First-principles data

CdHgZn2Se4 [P3m1], on the lattice of CdHgZn2S4 / TASK / computed band gap E_g 1.66 eV
PtSeSO8 [Cm, monoclinic] / DD-r²SCANH / computed band gap E_g 5.20 eV
YRu [Pm-3m, cubic] / DFT (PBEsol) / computed band gap E_g 0.00 eV
Na3Ag2AuF6 [C2/m, monoclinic], under biaxial strain of -0.8% in the (001) plane / r²SCANh / computed band gap E_g 3.16 eV